1. orthorhombic Pt7Zn12 (space group Pbam): RPBE//rev-vdW-DF2 (remark: not checked against measurements) harmonic-level free energy change on formation from the elements at 200 °C -0.466 eV atom⁻¹, harmonic-level free energy change on formation from the elements at 300 °C -0.463 eV atom⁻¹, harmonic-level free energy change on formation from the elements at 400 °C -0.461 eV atom⁻¹
2. monoclinic Ir4Si5 (space group P21/m): r²SCAN+rVV10//rev-vdW-DF2 (remark: not checked against measurements) harmonic-level free energy change on formation from the elements at 200 °C -0.704 eV atom⁻¹, harmonic-level free energy change on formation from the elements at 300 °C -0.704 eV atom⁻¹, harmonic-level free energy change on formation from the elements at 400 °C -0.704 eV atom⁻¹
3. trigonal Cu2Al3 (space group P-3m1): RPBE//rev-vdW-DF2 (remark: not checked against measurements) harmonic-level free energy change on formation from the elements at 200 °C -0.151 eV atom⁻¹, harmonic-level free energy change on formation from the elements at 300 °C -0.150 eV atom⁻¹, harmonic-level free energy change on formation from the elements at 400 °C -0.149 eV atom⁻¹
4. trigonal V6C5: rev-vdW-DF2 (remark: not checked against measurements) harmonic-level free energy change on formation from the elements at 200 °C -0.615 eV atom⁻¹, harmonic-level free energy change on formation from the elements at 300 °C -0.608 eV atom⁻¹, harmonic-level free energy change on formation from the elements at 400 °C -0.602 eV atom⁻¹
5. orthorhombic Mo2C: rev-vdW-DF2 (remark: not checked against measurements) harmonic-level free energy change on formation from the elements at 200 °C -0.191 eV atom⁻¹, harmonic-level free energy change on formation from the elements at 300 °C -0.192 eV atom⁻¹, harmonic-level free energy change on formation from the elements at 400 °C -0.194 eV atom⁻¹
6. wurtzite CuH: optB88-vdW//rev-vdW-DF2 (remark: not checked against measurements) free energy of formation at 200 °C from solid copper and H2 gas at 1 bar, with harmonic phonons 0.277 eV atom⁻¹, free energy of formation at 300 °C from solid copper and H2 gas at 1 bar, with harmonic phonons 0.304 eV atom⁻¹, free energy of formation at 400 °C from solid copper and H2 gas at 1 bar, with harmonic phonons 0.331 eV atom⁻¹
7. Zr3N4 (space group Pnma): r²SCAN+rVV10//rev-vdW-DF2 (remark: not checked against measurements) free energy of formation at 200 °C from solid zirconium and N2 gas at 1 bar, with harmonic phonons -1.624 eV atom⁻¹, free energy of formation at 300 °C from solid zirconium and N2 gas at 1 bar, with harmonic phonons -1.570 eV atom⁻¹, free energy of formation at 400 °C from solid zirconium and N2 gas at 1 bar, with harmonic phonons -1.518 eV atom⁻¹
8. Mn5Si3-type Zr5Si3: r²SCAN+rVV10//rev-vdW-DF2 (remark: not checked against measurements) harmonic-level free energy change on formation from the elements at 200 °C -0.873 eV atom⁻¹, harmonic-level free energy change on formation from the elements at 300 °C -0.869 eV atom⁻¹, harmonic-level free energy change on formation from the elements at 400 °C -0.865 eV atom⁻¹
9. Ni5P2 (space group P63cm): RPBE//rev-vdW-DF2 (remark: not checked against measurements; has imaginary modes) ΔG_f(200 °C) in the harmonic approximation, relative to solid Ni and black P -0.449 eV atom⁻¹, ΔG_f(300 °C) in the harmonic approximation, relative to solid Ni and black P -0.451 eV atom⁻¹, ΔG_f(400 °C) in the harmonic approximation, relative to solid Ni and black P -0.454 eV atom⁻¹
10. Ti2P (space group P-62m): RPBE//rev-vdW-DF2 (remark: not checked against measurements) ΔG_f(200 °C) in the harmonic approximation, relative to solid Ti and black P -1.028 eV atom⁻¹, ΔG_f(300 °C) in the harmonic approximation, relative to solid Ti and black P -1.024 eV atom⁻¹, ΔG_f(400 °C) in the harmonic approximation, relative to solid Ti and black P -1.019 eV atom⁻¹
11. monoclinic V6O13 (space group C2/m): RPBE//rev-vdW-DF2 (remark: not checked against measurements; its phonons are doubtful; open d shells are described poorly without a U) free energy of formation at 200 °C from solid vanadium and O2 gas at 1 bar, with harmonic phonons -1.876 eV atom⁻¹, free energy of formation at 300 °C from solid vanadium and O2 gas at 1 bar, with harmonic phonons -1.814 eV atom⁻¹, free energy of formation at 400 °C from solid vanadium and O2 gas at 1 bar, with harmonic phonons -1.751 eV atom⁻¹
12. beta-PtO2 (space group Pnnm): RPBE//rev-vdW-DF2 (remark: not checked against measurements) free energy of formation at 200 °C from solid platinum and O2 gas at 1 bar, with harmonic phonons 0.045 eV atom⁻¹, free energy of formation at 300 °C from solid platinum and O2 gas at 1 bar, with harmonic phonons 0.112 eV atom⁻¹, free energy of formation at 400 °C from solid platinum and O2 gas at 1 bar, with harmonic phonons 0.179 eV atom⁻¹
13. orthorhombic W3O8 (space group Pbam): rev-vdW-DF2 (remark: not checked against measurements) free energy of formation at 200 °C from solid tungsten and O2 gas at 1 bar, with harmonic phonons -1.908 eV atom⁻¹, free energy of formation at 300 °C from solid tungsten and O2 gas at 1 bar, with harmonic phonons -1.842 eV atom⁻¹, free energy of formation at 400 °C from solid tungsten and O2 gas at 1 bar, with harmonic phonons -1.776 eV atom⁻¹
14. hexagonal Laves phase HfAl2: rev-vdW-DF2 (remark: not checked against measurements) harmonic-level free energy change on formation from the elements at 200 °C -0.408 eV atom⁻¹, harmonic-level free energy change on formation from the elements at 300 °C -0.402 eV atom⁻¹, harmonic-level free energy change on formation from the elements at 400 °C -0.396 eV atom⁻¹
15. hexagonal MoAl5 (space group P6322): r²SCAN+rVV10//rev-vdW-DF2 (remark: not checked against measurements) harmonic-level free energy change on formation from the elements at 200 °C -0.240 eV atom⁻¹, harmonic-level free energy change on formation from the elements at 300 °C -0.235 eV atom⁻¹, harmonic-level free energy change on formation from the elements at 400 °C -0.230 eV atom⁻¹
16. hexagonal VSi2: r²SCAN+rVV10//rev-vdW-DF2 (remark: not checked against measurements) harmonic-level free energy change on formation from the elements at 200 °C -0.469 eV atom⁻¹, harmonic-level free energy change on formation from the elements at 300 °C -0.464 eV atom⁻¹, harmonic-level free energy change on formation from the elements at 400 °C -0.460 eV atom⁻¹
17. WC-type RuC: rev-vdW-DF2 (remark: not checked against measurements; has imaginary modes) harmonic-level free energy change on formation from the elements at 200 °C 0.522 eV atom⁻¹, harmonic-level free energy change on formation from the elements at 300 °C 0.516 eV atom⁻¹, harmonic-level free energy change on formation from the elements at 400 °C 0.508 eV atom⁻¹
18. C54 RuAl2: rev-vdW-DF2 (remark: not checked against measurements) harmonic-level free energy change on formation from the elements at 200 °C -0.654 eV atom⁻¹, harmonic-level free energy change on formation from the elements at 300 °C -0.648 eV atom⁻¹, harmonic-level free energy change on formation from the elements at 400 °C -0.642 eV atom⁻¹
19. C40 TaSi2 (space group P6422): RPBE//rev-vdW-DF2 (remark: not checked against measurements) harmonic-level free energy change on formation from the elements at 200 °C -0.438 eV atom⁻¹, harmonic-level free energy change on formation from the elements at 300 °C -0.435 eV atom⁻¹, harmonic-level free energy change on formation from the elements at 400 °C -0.433 eV atom⁻¹
20. orthorhombic Pd2B (space group Pnnm): rev-vdW-DF2 (remark: not checked against measurements; counts from a falsely ferromagnetic state of an element) harmonic-level free energy change on formation from the elements at 200 °C -0.282 eV atom⁻¹, harmonic-level free energy change on formation from the elements at 300 °C -0.286 eV atom⁻¹, harmonic-level free energy change on formation from the elements at 400 °C -0.290 eV atom⁻¹
21. orthorhombic Ru2Si3 (space group Pbcn): optB88-vdW//rev-vdW-DF2 (remark: not checked against measurements) harmonic-level free energy change on formation from the elements at 200 °C -0.506 eV atom⁻¹, harmonic-level free energy change on formation from the elements at 300 °C -0.506 eV atom⁻¹, harmonic-level free energy change on formation from the elements at 400 °C -0.506 eV atom⁻¹
22. cubic HfZn22 (space group Fd-3m): RPBE//rev-vdW-DF2 (remark: not checked against measurements) harmonic-level free energy change on formation from the elements at 200 °C -0.038 eV atom⁻¹, harmonic-level free energy change on formation from the elements at 300 °C -0.037 eV atom⁻¹, harmonic-level free energy change on formation from the elements at 400 °C -0.037 eV atom⁻¹
23. hexagonal Ru2B3 (space group P63/mmc): r²SCAN+rVV10//rev-vdW-DF2 (remark: not checked against measurements) harmonic-level free energy change on formation from the elements at 200 °C -0.364 eV atom⁻¹, harmonic-level free energy change on formation from the elements at 300 °C -0.364 eV atom⁻¹, harmonic-level free energy change on formation from the elements at 400 °C -0.364 eV atom⁻¹
24. hexagonal Hf5Si3 (space group P63/mcm): RPBE//rev-vdW-DF2 (remark: not checked against measurements) harmonic-level free energy change on formation from the elements at 200 °C -0.706 eV atom⁻¹, harmonic-level free energy change on formation from the elements at 300 °C -0.703 eV atom⁻¹, harmonic-level free energy change on formation from the elements at 400 °C -0.700 eV atom⁻¹